DFT results

[DFT-HSE06] CO2 (space group P42/mnm), started as P42/mnm (remark: doubtful: it includes the strain energy of another functional's geometry): enthalpy of formation = -1.33 eV/atom
[r2SCAN+D3(BJ)] C28H24N2O4S4 (space group #2), at 1.5 gigapascals: lattice constant a = 4.561 Å, b lattice parameter = 10.71 Å, lattice constant c = 12.32 Å, crystal density = 1.682 g/cm³, mean NN distance = 1.201 Å, shortest bond length from C to its first coordination sphere = 1.078 Å
[OFR2] AlInCaSe4 (space group #82), +2% equibiaxial strain in (100): mean atomic volume = 28.5 Å³ per atom
[DFT-PBEsol] URhSi5 (space group P4/mmm): mean atomic volume = 15.5 Å³ per atom
[DFT-HSE06] GeC (space group #160), at the lattice parameters of SiC: mean NN distance = 1.882 Å, mean distance between the germanium site and the 4 closest atoms = 1.883 Å
[DFT-PBEsol] Zn2TiSe4 (space group I-42m): incompressibility = 34 GPa
[optB88-vdW] Cd5HgO6 (space group C2/m), -0.8% biaxial strain in the (001) plane: D(E) averaged from about 0.4 eV below to about 0.4 eV above EF = 0.295 states/eV per atom, ΔE vs. the undeformed cell = 1.060 meV/atom, average of the two in-plane principal stresses (tension taken as positive) = -1.584 GPa
[N12] Y3GeN (space group Pm-3m): D(E) averaged from about 0.2 eV below to about 0.2 eV above EF = 0.552 states/eV per atom
[DFT (LDA)] XA-type CoFe2Si, +1% equibiaxial strain in (001): mean atomic volume = 10.3 Å³ per atom
[DFT-r2SCAN] MgSnF6 (space group P-31c): median photon energy of the optical transitions = 14.64 eV
[BEEF-vdW] NiTiSrAs2 (space group #5) (remark: doubtful: it includes the strain energy of another functional's geometry): energy per atom referenced to the I-4m2 atomic arrangement = 91.92 meV/atom
[DFT-r2SCAN] Ti2ZrCr2CP4 (space group #44): mean atomic volume = 14.9 Å³ per atom
[r2SCAN-L] TaAsP (space group #13), uniaxial strain ε = +1.6% along [010]: ΔE vs. the undeformed cell = 2.877 meV/atom, uniaxial stress (+ tensile, − compressive) = 3.488 GPa
[DFT (LDA)] AsSb2S4 (space group #166) (remark: doubtful: it includes the strain energy of another functional's geometry): enthalpy of formation = -0.27 eV/atom
[DFT-PBEsol] Pb2Ag2La (space group #139): mean atomic volume = 25.6 Å³ per atom
[DFT-PBEsol] NiCo4Fe5 (space group #83), sheared by +4.5% between the [100] and [001] axes: mean NN distance = 2.371 Å, shortest bond length from Co to its first coordination sphere = 2.365 Å, distance from Co to its farthest first-shell neighbor = 2.477 Å